Computed values

## tetragonal Cl3CsSr
self-consistent phonons (a learned potential corrected by PBEsol, on DFT's structure as the potential relaxed it when warm) results
σ^A(300 K) from SCPH with the geometry optimized by a PBEsol-corrected ML potential: 0.41